Calculated properties

With optB88-vdW//rev-vdW-DF2, we obtain for the reaction CH2C(OH)CHCO* → CH2C(O)CHCO* + H* on Ru(0001) (remark: the same calculation in rev-vdW-DF2 missed its lab check) an activation barrier from the adsorbed reactant of 0.51 eV and an energy of the transition state relative to the gas-phase reactant of -2.86 eV. With optB88-vdW//rev-vdW-DF2, we obtain for chlorine loss from adsorbed SiCl4 (SiCl4* → SiCl3* + Cl*) on the Ni/Si-terminated NiSi(010) slab with bulk axes b < a < c (remark: the same calculation in rev-vdW-DF2 missed its lab check) an activation barrier from the adsorbed reactant of 0.51 eV and an energy of the transition state relative to the gas-phase reactant of 0.00 eV. With r2SCAN+rVV10//rev-vdW-DF2, we obtain for CH2NH* → CH2* + NH* on the Si-terminated (10-11) surface of hexagonal MoSi2 (remark: the same calculation in rev-vdW-DF2 missed its lab check) an activation barrier from the adsorbed reactant of 1.53 eV and an energy of the transition state relative to the gas-phase reactant of -0.84 eV. Calculations on the reaction cyclo[C(O)CCCHCHCHCHCH]* → CCCHCHCHCHCHCO* on Cu(111) with r2SCAN+rVV10//rev-vdW-DF2 (remark: the same calculation in rev-vdW-DF2 missed its lab check; a lower path, on which other bonds change too, may exist) yield an activation barrier from the adsorbed reactant of 1.48 eV. Calculations on the reaction SiH2N(CH3)2* → SiHN(CH3)2* + H* on Si-terminated NbSi2(10-12) with RPBE//rev-vdW-DF2 yield an activation barrier from the adsorbed reactant of 0.43 eV. Calculations on the reaction Ir(EtCp)(chd)* → Ir(cyclo[C(CHCH3)CHCHCHCH])(chd)* + H* on Ir(111) precovered with 1.2 (EtCp) per nm² (1.61 nm² cell, chd: 1,3-cyclohexadiene) with optB88-vdW//rev-vdW-DF2 (remark: the same calculation in rev-vdW-DF2 missed its lab check on clean surfaces' barriers) yield an activation barrier from the adsorbed reactant of 0.83 eV and an energy of the transition state less that on the clean surface, both relative to the gas of 0.30 eV. With rev-vdW-DF2, we obtain for the reaction Al(CH2CHCH2)I* → AlI* + CH2CHCH2* on Al/Ir-terminated IrAl(110) (remark: this method missed its lab check) an activation barrier from the adsorbed reactant of 0.35 eV. With optB88-vdW//rev-vdW-DF2, we obtain for the Mo(CO)5* fragmentation step giving Mo(CO)4* + CO* on an Mo(321) slab (remark: the same calculation in rev-vdW-DF2 missed its lab check; the barrier may be too low, as DFT didn't follow the whole path) an activation barrier from the adsorbed reactant of 0.10 eV. With rev-vdW-DF2, we obtain for the reaction tmeda* → CH3N(CH3)CH2CHN(CH3)CH3* + H* on Al/Co-terminated CoAl(110) (tmeda: tetramethylethylenediamine) (remark: this method missed its lab check; the barrier may be too low, as DFT didn't follow the whole path) an activation barrier from the adsorbed reactant of 0.58 eV and an energy of the transition state relative to the gas-phase reactant of -0.78 eV. Calculations on the reaction Rh(CH2CHCH2)(CO)2* → Rh(CH2CHCH2)(CO)* + CO* on Si-terminated MnP-type RhSi(011) (axes b < a < c) with RPBE//rev-vdW-DF2 yield an activation barrier from the adsorbed reactant of 0.41 eV and an energy of the transition state relative to the gas-phase reactant of -0.63 eV. Calculations on the reaction RhCl2* → RhCl* + Cl* on Al/Rh-terminated RhAl(110) with r2SCAN+rVV10//rev-vdW-DF2 (remark: the same calculation in rev-vdW-DF2 missed its lab check) yield an activation barrier from the adsorbed reactant of 0.36 eV. Calculations on *CHNH2 → *CNH2 + *H on Al3Ti(110) (Al-terminated) with rev-vdW-DF2 (remark: this method missed its lab check) yield an activation barrier from the adsorbed reactant of 0.59 eV.